Calculated properties

| Formula | Symmetry | Functional | E_f [eV per atom] |
|---|---|---|---|
| strontium palladium oxide Sr2Pd3O8 | C2/m | DFT-PBE | -1.24 |